Simulation summary

When the interface of CaHfₓGe₁₋ₓO₃ (x = 0.75) with SrₓPb₁₋ₓTiO₃ (x = 0.5) (substrate: GdScO₃(001)) is calculated with a dielectric-dependent hybrid+SOC (remark: this method failed a lab check: barrier for electrons), the conduction band offset ΔEc (positive if lower in the first layer) is -2.389 eV.
When the interface of InP₁₋ₓSbₓ (x = 0.375) with CdSe (substrate: InP₀.₄₃₇₅Sb₀.₅₆₂₅(110)) is calculated with HSE06+SOC (remark: this method failed a lab check: barrier for electrons), the conduction band offset ΔEc (positive if lower in the first layer) is 0.050 eV.
When AlAs0.25Sb0.75/GaAs0.1875Sb0.8125 on GaSb(001) is calculated with HSE06+SOC, the conduction band offset ΔEc (positive if lower in the first layer) is -0.505 eV, the valence band offset ΔEv (positive if lower in the second layer) is -0.504 eV, the theoretical bandgap of the first layer is 1.380 eV and the theoretical bandgap of the second layer is 0.371 eV.
When the interface of GaAs with AlAs₀.₆₂₅P₀.₂₅Sb₀.₁₂₅ (substrate: GaAs(001)) is calculated with HSE06+SOC, the conduction band offset ΔEc (positive if lower in the first layer) is -0.020 eV, the valence band offset ΔEv (positive if lower in the second layer) is 0.388 eV, the theoretical bandgap of the first layer is 1.304 eV and the theoretical bandgap of the second layer is 1.673 eV.
When CdS/Zn0.4375Mg0.5625S on GaAs(001) is calculated with HSE06+SOC, the conduction band offset ΔEc (positive if lower in the first layer) is 1.265 eV, the valence band offset ΔEv (positive if lower in the second layer) is 0.471 eV, the theoretical bandgap of the first layer is 2.043 eV and the theoretical bandgap of the second layer is 3.779 eV.
We ran HSE06+SOC on the interface of InP with In₀.₇₅Ga₀.₂₅As₀.₆₈₇₅P₀.₃₁₂₅ (substrate: InP(001)) and found that its conduction band offset ΔEc (positive if lower in the first layer) is -0.276 eV, its valence band offset ΔEv (positive if lower in the second layer) is -0.352 eV, its theoretical bandgap of the first layer is 1.384 eV and its theoretical bandgap of the second layer is 0.756 eV.
We ran a dielectric-dependent hybrid+SOC on the interface of β-(InₓGa₁₋ₓ)₂O₃ (x = 0.125) with β-(AlₓGa₁₋ₓ)₂O₃ (x = 0.125) (substrate: β-In₀.₂₅Ga₁.₇₅O₃(2̄01)) and found that its conduction band offset ΔEc (positive if lower in the first layer) is 0.139 eV, its theoretical bandgap of the first layer is 4.757 eV and its theoretical bandgap of the second layer is 4.966 eV.
When the interface of β-Ga₂O₃ with β-(AlₓGa₁₋ₓ)₂O₃ (x = 0.625) (substrate: β-Al₀.₅Ga₁.₅O₃(010)) is calculated with a dielectric-dependent hybrid+SOC, the conduction band offset ΔEc (positive if lower in the first layer) is 1.328 eV, the theoretical bandgap of the first layer is 5.159 eV and the theoretical bandgap of the second layer is 6.528 eV.
When the interface of YGaₓLu₁₋ₓO₃ (x = 0.25) with KTaₓNb₁₋ₓO₃ (x = 0.5) (substrate: SrTiO₃(001)) is calculated with a dielectric-dependent hybrid+SOC (remark: this method failed a lab check: barrier for electrons), the conduction band offset ΔEc (positive if lower in the first layer) is -3.052 eV.
We ran a dielectric-dependent hybrid+SOC on the interface of SrHfₓTi₁₋ₓO₃ (x = 0.75) with KTaₓNb₁₋ₓO₃ (x = 0.25) (substrate: KTa₀.₅Nb₀.₅O₃(001)) (remark: this method failed a lab check: barrier for electrons) and found that its conduction band offset ΔEc (positive if lower in the first layer) is -1.685 eV.
We ran HSE06+SOC on the interface of In₀.₀₆₂₅Al₀.₈₇₅Ga₀.₀₆₂₅N with In₀.₁₈₇₅Al₀.₃₇₅Ga₀.₄₃₇₅N (substrate: GaN(0001)) and found that its conduction band offset ΔEc (positive if lower in the first layer) is -0.980 eV, its theoretical bandgap of the first layer is 4.608 eV and its theoretical bandgap of the second layer is 3.201 eV.
We ran HSE06+SOC on the interface of MgS₁₋ₓSeₓ (x = 0.6875) with Hg₀.₄₃₇₅Zn₀.₅₆₂₅Se₀.₈₁₂₅Te₀.₁₈₇₅ (substrate: InP(001)) and found that its conduction band offset ΔEc (positive if lower in the first layer) is -1.453 eV, its valence band offset ΔEv (positive if lower in the second layer) is -1.356 eV, its theoretical bandgap of the first layer is 3.653 eV and its theoretical bandgap of the second layer is 0.844 eV.
We ran HSE06+SOC on the interface of MgS₁₋ₓTeₓ (x = 0.375) with In₀.₂₅Ga₀.₇₅As₀.₁₈₇₅Sb₀.₈₁₂₅ (substrate: InAs(110)) (remark: this method failed a lab check: barrier for electrons) and found that its conduction band offset ΔEc (positive if lower in the first layer) is -0.569 eV.
We ran HSE06+SOC on InP/In0.75Al0.25P on In0.8125Al0.1875P(001) and found that its conduction band offset ΔEc (positive if lower in the first layer) is 0.342 eV, its valence band offset ΔEv (positive if lower in the second layer) is 0.171 eV, its theoretical bandgap of the first layer is 1.405 eV and its theoretical bandgap of the second layer is 1.918 eV.
When the interface of In₀.₅₆₂₅Al₀.₄₃₇₅As₀.₄₃₇₅P₀.₅₆₂₅ with InP (substrate: InP(110)) is calculated with HSE06+SOC, the conduction band offset ΔEc (positive if lower in the first layer) is -0.275 eV, the valence band offset ΔEv (positive if lower in the second layer) is 0.070 eV, the theoretical bandgap of the first layer is 1.590 eV and the theoretical bandgap of the second layer is 1.384 eV.
We ran a dielectric-dependent hybrid+SOC on the interface of LaAlₓSc₁₋ₓO₃ (x = 0.25) with BaₓCa₁₋ₓHfO₃ (x = 0.5) (substrate: Ba₀.₅Ca₀.₅HfO₃(001)) (remark: this method failed a lab check: barrier for electrons) and found that its conduction band offset ΔEc (positive if lower in the first layer) is -0.734 eV.